Simulation summary

r2SCAN meta-GGA predicts that BaPtCm2O5 (P4/mbm) has a number of 5p electrons per barium atom in filled states of 5.9, an occupied Ba 5p band centre relative to the VBM of -12.04 eV, a number of 5d electrons per platinum atom in filled states of 8.3, an occupied Pt 5d band centre relative to the VBM of -2.57 eV, a Cm 6d electron count per atom (filled states) of 1.2 and a mean energy of filled Cm 6d states referenced to the top of the valence band of -3.43 eV.

r2SCAN meta-GGA predicts that Y2Pd4Al3 (Cmce, orthorhombic) has a real dielectric function ε_1(633 nm) of -5.9 and an Im(ε) at 633 nm of 15.

HSE06 hybrid DFT predicts that Rb3CoRh2S6 (C2/m, monoclinic) has a calculated smallest direct gap of 2.42 eV and a calculated band gap including spin-orbit coupling of 2.33 eV.

r2SCAN meta-GGA gives ordered AcMg0.75Cd0.25 (P4/mmm, tetragonal) an Ac–Cd nearest-neighbor distance of 3.54 angstrom and an Ac–Mg nearest-neighbor distance of 3.55 angstrom.